DFT-PBEsol run on single Ta adatom at an A step (with a square microfacet) of Ru(0001) finished: energy at the step's foot relative to the terrace = -1.320 eV
RPBE run on lone copper adatom at a B step on Cu(111) whose edge has zinc in every second site (remark: the added element's arrangement is assumed) finished: energy at the step's foot relative to the terrace = -0.486 eV
DFT-PBEsol run on Ru/Rh(100), single adatom at a close-packed step (remark: functionals disagree on its spin) finished: energy at the step's foot relative to the terrace = -0.474 eV
r²SCAN+rVV10 run on lone iridium adatom at a B step on Ir(111) whose edge has tantalum in every second site (remark: the added element's arrangement is assumed) finished: energy at the step's foot relative to the terrace = -1.313 eV